DFT results

formula	space group	case	theory	remark	result
4H-SiC	P63mc	Mg on Si's site next to N on C's site, in its lowest form at each charge	DFT (r2SCAN)	not checked against measurements	relaxation volume in charge state +1 with the Fermi level at the valence band maximum 4.2 Å3; V_rel (q = +1, E_F = CBM) 4.6 Å3; change in formation energy per unit tensile biaxial strain in the (001) plane for charge state +1 with the Fermi level at the valence band maximum -186 meV/%; strain derivative of the defect formation energy for uniaxial stress along [100] (tensile strain positive), charge state +1, E_F at the VBM, minimum over defect orientations -99 meV/%; max. dE_f/dε over orientations (uniaxial stress ∥ [100], tensile ε > 0, q = +1, E_F = E_VBM) -27 meV/%
wurtzite InN	P63mc	Mn on In's site	DD-RSH-CAM	an unsure finite-size correction; a less sure level; less sure for a partly filled d or f shell; this method missed its lab check	ε(+/0) − E_v 0.41 eV; E_c − ε(+/0) 0.27 eV
amorphous oxide with a metal composition of In:Ga:Zn = 5:1:6	-	O atom (bonded to 2 In and 2 Zn; 3.12 Å from the defect) at an O vacancy with one H 2.0 Å away (charge -1; as H on metal; the missing O was bonded to 1 In, 1 Ga and 1 Zn; the metals nearest to the vacant site are Zn at 1.6 Å, Ga at 1.7 Å, In at 2.3 Å, Zn at 3.4 Å and In at 3.4 Å)	LAK on r2SCAN geometries	such values missed their lab check; a learned potential made the glass; it may ionize in a larger cell; metals trap two of the electrons, and in HSE06 such forms are almost never as stable as charge +1	¹⁷O quadrupole coupling constant (C_Q) 2.95 MHz
amorphous oxide with a metal composition of In:Ga:Zn = 2:3:1	-	Ga atom (bonded to 4 O; 3.96 Å from the defect) at interstitial H (charge -1; as a hydroxyl; nearest metals Ga at 2.6 Å, Ga at 2.6 Å, Ga at 2.8 Å, Ga at 3.4 Å and Zn at 3.4 Å)	HSE06 on r2SCAN geometries	such values missed their lab check; a learned potential made the glass; it may ionize in a larger cell; metals trap two of the electrons, and in HSE06 such forms are almost never as stable as charge +1	C_Q(⁷¹Ga) 17.8 MHz